Simulation summary

Calculations on monoclinic Cu2NiSnO4 (P2/m) (T = 300 K) with r²SCAN+U yield a median velocity of phonons carrying heat along the best-conducting direction of 3.6 km s⁻¹ and a median relaxation time τ of the heat carriers in the direction of maximum thermal conductivity of 89 ps.